Within r²SCAN+rVV10, C$_{6}$H$_{4}$AgNO$_{2}$ [P2$_{1}$/c] is found to have a NN C–H separation of 1.08 Å, a NN C–O separation of 1.24 Å, a NN C–N separation of 1.34 Å, a nearest-neighbour spacing d(C–C) of 1.38 Å and a NN Ag–N separation of 2.13 Å.
Br$_{8}$CsLaZn$_{2}$ [R$\bar{3}$] was studied in r²SCAN+rVV10, where its NN Zn–Br separation equals 2.32 Å, its NN La–Br separation equals 2.95 Å and its NN Cs–Br separation equals 3.87 Å.
Nb$_{4}$Pd [Fmmm] was studied in r²SCAN, where its NN Nb–Pd separation equals 2.76 Å and its nearest-neighbour spacing d(Nb–Nb) equals 2.79 Å.
cyclotriborazane (B$_{3}$H$_{12}$N$_{3}$) was studied in r²SCAN+rVV10, where its NN N–H separation equals 1.02 Å and its NN H–B separation equals 1.22 Å.
Ti4MnBe3 [P4/mmm] was studied in r²SCAN, where its NN Ti–Mn separation equals 2.53 Å and its NN Ti–Be separation equals 2.55 Å.
HfRh$_{9}$Sc$_{2}$ [P4/mmm] was studied in r²SCAN, where its nearest-neighbour spacing d(Rh–Rh) equals 2.75 Å, its NN Hf–Rh separation equals 2.76 Å and its NN Sc–Rh separation equals 2.76 Å.
Within r²SCAN, BK$_{2}$LiS$_{3}$ [C2] is found to have a NN B–S separation of 1.81 Å, a NN Li–S separation of 2.35 Å and a NN K–S separation of 3.14 Å.
Within r²SCAN+U, Co$_{3}$F$_{5}$O [Pmn2$_{1}$] is found to have a NN Co–O separation of 1.74 Å and a NN Co–F separation of 2.01 Å.
Cr$_{3}$V$_{13}$ [Amm2] was studied in r²SCAN, where its nearest-neighbour spacing d(Cr–Cr) equals 2.52 Å, its NN V–Cr separation equals 2.54 Å and its nearest-neighbour spacing d(V–V) equals 2.56 Å.
K$_{3}$NO$_{3}$ [I4cm] was studied in r²SCAN, where its NN N–O separation equals 1.27 Å and its NN K–O separation equals 2.55 Å.
Within r²SCAN, BaCu$_{9}$Si$_{4}$ [I4/mcm] is found to have a NN Cu–Si separation of 2.42 Å, a nearest-neighbour spacing d(Cu–Cu) of 2.46 Å and a NN Ba–Cu separation of 3.34 Å.
Within r²SCAN, Au$_{6}$Sn$_{5}$Sr$_{3}$ [Pmmn] is found to have a NN Au–Sn separation of 2.74 Å, a nearest-neighbour spacing d(Au–Au) of 2.82 Å and a NN Sr–Au separation of 3.32 Å.
Within r²SCAN+U, delafossite AgNiO$_{2}$ [R$\bar{3}$m] is found to have a NN Ni–O separation of 1.97 Å and a NN Ag–O separation of 2.06 Å.
Cu$_{2}$MgPt [I$\bar{4}$m2] was studied in r²SCAN, where its NN Mg–Cu separation equals 2.68 Å, its NN Mg–Pt separation equals 2.68 Å and its NN Pt–Cu separation equals 2.68 Å.
Ce$_{3}$MnNa$_{4}$Se$_{8}$ [R$\bar{3}$m] was studied in r²SCAN+rVV10, where its NN Mn–Se separation equals 2.82 Å, its NN Ce–Se separation equals 2.91 Å and its NN Na–Se separation equals 2.99 Å.
Within r²SCAN+rVV10, Pu$_{3}$Rb$_{4}$S$_{8}$Zr [R$\bar{3}$m] is found to have a NN Zr–S separation of 2.64 Å, a NN Pu–S separation of 2.80 Å and a NN Rb–S separation of 3.27 Å.
Within r²SCAN, Ca$_{2}$Ge$_{3}$InPt$_{4}$ [P$\bar{4}$m2] is found to have a NN Pt–Ge separation of 2.42 Å, a NN Pt–In separation of 2.65 Å and a NN Ca–Pt separation of 3.24 Å.
ZrHSeI [R3m] was studied in r²SCAN+rVV10, where its NN Zr–H separation equals 2.13 Å, its NN Zr–Se separation equals 2.71 Å and its NN H–I separation equals 2.92 Å.
Within r²SCAN, Ca6AgGa5 [Cmmm] is found to have a NN Ca–Ga separation of 3.15 Å and a NN Ca–Ag separation of 3.17 Å.
Within r²SCAN, Pt$_{2}$ScZr$_{2}$ [P4/mbm] is found to have a NN Zr–Pt separation of 2.75 Å and a NN Sc–Pt separation of 2.96 Å.
Cu$_{5}$Rh$_{2}$ [C2/c] was studied in r²SCAN, where its nearest-neighbour spacing d(Cu–Cu) equals 2.49 Å and its NN Rh–Cu separation equals 2.55 Å.
La3Mg2Au2Si4 [Immm] was studied in r²SCAN, where its nearest-neighbour spacing d(Si–Si) equals 2.39 Å, its NN Au–Si separation equals 2.48 Å, its NN Mg–Si separation equals 2.74 Å, its NN La–Au separation equals 3.23 Å and its NN La–Si separation equals 3.28 Å.
Within r²SCAN+rVV10, Ba2NpCl8 [C2/m] is found to have a NN Np–Cl separation of 2.66 Å and a NN Ba–Cl separation of 3.11 Å.
Within r²SCAN+rVV10, Br$_{7}$In$_{3}$Se [P3m1] is found to have a NN In–Se separation of 2.63 Å and a NN In–Br separation of 2.70 Å.
Sc3PtGe3 [C2/m] was studied in r²SCAN, where its NN Pt–Ge separation equals 2.45 Å, its nearest-neighbour spacing d(Ge–Ge) equals 2.49 Å and its NN Sc–Ge separation equals 2.75 Å.
F$_{4}$Tl$_{2}$V [I4/mmm] was studied in r²SCAN+U, where its NN V–F separation equals 2.07 Å and its NN Tl–F separation equals 2.80 Å.
C$_{12}$H$_{24}$Cl$_{2}$N$_{4}$NiO$_{18}$Sr$_{2}$ [P$\bar{1}$] was studied in r²SCAN+U+rVV10, where its NN Sr–O separation equals 2.58 Å.
Within r²SCAN+rVV10, C$_{15}$H$_{14}$F$_{2}$O$_{3}$S [P$\bar{1}$] is found to have a NN C–H separation of 1.08 Å, a NN C–F separation of 1.35 Å, a nearest-neighbour spacing d(C–C) of 1.38 Å, a NN O–S separation of 1.44 Å and a NN C–O separation of 1.46 Å.
EuGdAlO4 [I4mm] was studied in r²SCAN, where its NN Al–O separation equals 1.85 Å, its NN Gd–O separation equals 2.32 Å and its NN Eu–O separation equals 2.36 Å.
Within r²SCAN, tetragonal Pt1 Ru1 Si2 Y1 [I-4m2] is found to have a NN Pt–Si separation of 2.41 Å, a NN Ru–Si separation of 2.41 Å and a NN Y–Si separation of 3.12 Å.
Within r²SCAN, ordered Ta$_{0.25}$Nb$_{0.75}$Mo [Pmmm] is found to have a NN Nb–Mo separation of 2.78 Å and a NN Ta–Mo separation of 2.79 Å.
Within r²SCAN, Cs4KReO6 [C2/m] is found to have a NN Re–O separation of 1.90 Å, a NN K–O separation of 2.68 Å and a NN Cs–O separation of 2.83 Å.